Task: estimate the HISS result for interstitial H near the interface of pseudomorphic Si on Si0.75Ge0.25(001) (2.7 Å into the Si0.75Ge0.25 from interface 1, bonded to 2 Si at charge +1, bonded to 1 Si at charge -1) (remark: one site in one model; a metastable level in HSE06; the same calculation in HSE06 missed its lab check).
Answer: defect transition level (+1/0) above E$_{V}$ of Si$_{0.75}$Ge$_{0.25}$ 0.96 eV and defect transition level (0/-1) above E$_{V}$ of Si$_{0.75}$Ge$_{0.25}$ 0.70 eV

Q: What does HSE06 give for a near-interface V_Ge for HfO$_{2}$/SiO$_{2}$ on Si$_{0.75}$Ge$_{0.25}$(001) with the in-plane lattice constant of Si (4.5 Å into the Si0.75Ge0.25 from interface 4, the lower (001) face of Si0.75Ge0.25 against SiO2, at a site bonded to 1 Ge + 3 Si) (remark: one site in one model; a nearby site is lower; a lower state of another sort isn't counted; not converged with the cell's size; this method missed its lab check)?
A: The defect transition level (0/-1) above E$_{V}$ of Si$_{0.75}$Ge$_{0.25}$ is 0.42 eV, the E$_{C}$ − E$_{t}$ (0/-1, Si$_{0.75}$Ge$_{0.25}$) is 0.49 eV, the defect level (0/-1) above E$_{V}$ of a-HfO$_{2}$ is 3.91 eV, the depth of the (0/-1) defect level below the conduction band edge of amorphous HfO$_{2}$ is 1.65 eV, the defect level (0/-1) above E$_{V}$ of a-SiO$_{2}$ is 4.48 eV and the depth of the (0/-1) defect level below the conduction band edge of amorphous SiO$_{2}$ is 3.00 eV.